{"formula": "In6B", "sg": "Cm", "xc": "DFT-r2SCAN", "crystal density [g/cm3]": 6.43, "cohesive energy [eV per atom]": 2.90, "N(EF) [per eV per atom]": 0.17}
{"formula": "SnGa6HgAs8", "sg": "F-43m", "xc": "r2SCAN+rVV10", "crystal density [g/cm3]": 5.80, "decomposition energy (negative if stable) [meV atom⁻¹]": 44, "cohesive energy [eV per atom]": 3.22, "N(EF) [per eV per atom]": 0.01}
{"formula": "IrHfSi", "sg": "Pnma", "xc": "revTPSS", "crystal density [g/cm3]": 14.27, "N(EF) [per eV per atom]": 0.61}
{"formula": "TiPb3O4", "sg": "Cm", "xc": "r2SCAN+U+rVV10", "crystal density [g/cm3]": 8.76, "decomposition energy (negative if stable) [meV atom⁻¹]": 55, "N(EF) [per eV per atom]": 0.08}
{"formula": "WNaSi2", "sg": "C2/m", "xc": "DFT-r2SCAN", "crystal density [g/cm3]": 5.61, "decomposition energy (negative if stable) [meV atom⁻¹]": 39, "cohesive energy [eV per atom]": 4.79, "N(EF) [per eV per atom]": 0.18}
{"formula": "NaAgXeO2", "sg": "P-1", "xc": "DFT-r2SCAN", "crystal density [g/cm3]": 3.91, "decomposition energy (negative if stable) [meV atom⁻¹]": 529, "cohesive energy [eV per atom]": 2.06}
{"formula": "NiSrF6", "sg": "R-3", "xc": "DFT-r2SCAN", "crystal density [g/cm3]": 4.03, "decomposition energy (negative if stable) [meV atom⁻¹]": 37, "cohesive energy [eV per atom]": 4.17}
{"formula": "Ta2Sc2N", "sg": "P4/nmm", "xc": "DFT-r2SCAN", "crystal density [g/cm3]": 9.14, "decomposition energy (negative if stable) [meV atom⁻¹]": 146, "cohesive energy [eV per atom]": 6.49, "N(EF) [per eV per atom]": 0.89}